Calculated properties

CoSi2 growth by thermal ALD (Co(TMEDA)Cl2 → SiCl4 → H2) on Co/Si-terminated CoSi2(110), doses: 10 Pa for 2 s then 100 Pa for 10 s then 100 Pa for 10 s, with 5 s purges, tmeda: tetramethylethylenediamine; a mean-field microkinetic model on optB88-vdW//rev-vdW-DF2 (worse than guessing on published processes) (remark: this model missed its lab check; growth from the precursor alone may be false; the model has no sink for the precursor's carbon, so any that stays limits growth; no growth of CoSi2; that may be false, as this functional puts deposition too far uphill); net Co growth per cycle (100 °C) 0.016 atoms/nm²; net Si growth per cycle (100 °C) 0.00 atoms/nm²; net Co growth per cycle (200 °C) 0.042 atoms/nm²; net Si growth per cycle (200 °C) 0.021 atoms/nm²; net Co growth per cycle (300 °C) 0.056 atoms/nm²; net Si growth per cycle (300 °C) 0.00 atoms/nm²
thermal ALD of Co on Co(0001) from CoH(PF3)4, then H2O, doses: 10 Pa for 2 s then 100 Pa for 10 s, with 5 s purges; a mean-field microkinetic model on RPBE//rev-vdW-DF2 (worse than guessing on published processes) (remark: this model missed its lab check; no growth of Co, with solid Co3O4 favoured; that may be false, as this functional puts deposition too far uphill); net Co growth per cycle (400 °C) 0.00 atoms/nm²
thermal ALD of CoSi on Co/Si-terminated CoSi(100) with the dosing sequence Co(η5-C5H5)2 → SiCl4 → H2, doses: 10 Pa for 2 s then 100 Pa for 10 s then 100 Pa for 10 s, with 5 s purges; a mean-field microkinetic model on r2SCAN+rVV10//rev-vdW-DF2 (worse than guessing on published processes) (remark: this model missed its lab check; growth from the precursor alone may be false; the model has no sink for the precursor's carbon, so any that stays limits growth; the slab's lower magnetic state isn't used; no growth of CoSi; that may be false, as this functional puts deposition too far uphill); net Co growth per cycle (100 °C) 0.00 atoms/nm²; net Si growth per cycle (100 °C) 0.0056 atoms/nm²; net Co growth per cycle (300 °C) 0.00 atoms/nm²; net Si growth per cycle (300 °C) 0.00 atoms/nm²